* pristine ruthenium (0001) substrate, surface Ru atom (bonded to 9 Ru, and to I of the adsorbate; level with the adsorbate-free surface's top heavy atom; one of 8 alike) beside intact adsorbed TiI4, coverage 0.99 per nm²: PBEsol ΔSCF on r2SCAN+rVV10 geometries (remark: its lab check passed, but had no case like this; partly dissociated, with a bond stretched by over 18%; at best metastable, as a reacted form is lower) E_B(Ru 3d5/2) (E_F = 0, calibrated to one experimental line) 279.68 eV, ΔBE(Ru 3d5/2) vs. the substrate peak -0.31 eV
* hydroxylated α-Al₂O₃ (0001) facet with bridge-bonded OH at a surface concentration of 15.3/nm², Ru atom (in a molecule with no bond to the surface; bonded to 10 C) of intact adsorbed Ru(EtCp)2, coverage 0.73 per nm²: r2SCAN ΔSCF on r2SCAN+rVV10 geometries (remark: its lab check passed, but had no case like this; its calibration, in a metal, may not carry over; less sure for a transition metal in a compound) Ru 3d5/2 binding energy (referenced to the vacuum level of the adsorbate-free surface, calibrated to one measured line) 284.71 eV
* bare RuAl(110) surface, surface Ru atom (bonded to 6 Al and 4 Ru, and to C and Co of the adsorbate; level with the adsorbate-free surface's top heavy atom) beside intact adsorbed dicobalt hexacarbonyl tert-butylacetylene, coverage 1.00 per nm²: RPBE ΔSCF on r2SCAN+rVV10 geometries (remark: its lab check passed, but had no case like this; partly dissociated, with a bond stretched by over 18%; its calibration, in a metal, may not carry over; at best metastable, as a reacted form is lower) E_B(Ru 3d5/2) (E_F = 0, calibrated to one experimental line) 279.00 eV